DFT results

Task: estimate the r²SCAN with a full core hole result for an O atom (neighbours Zn at 2.06 Å (which has 4 O), In at 2.07 Å (4 O), In at 2.09 Å (5 O)) in amorphous InGaZnO4 of low density (4.75 g/cm³) (defect-free, quenched sample 4, 1 eV broadening, energy scale calibrated to ZnO's measured peak) (remark: not checked against measurements; a learned potential made the glass).
Answer: peak absorption cross section at the oxygen K edge (1st peak out of 4) 0.87 Mb, σ<sub>peak</sub> (O K-edge, 2nd of 4 peaks) 0.50 Mb, maximum cross-section of the 3rd of 4 peaks in the O K-edge absorption spectrum 0.64 Mb and O K-edge XAS peak cross-section (peak 4 of 4) 0.50 Mb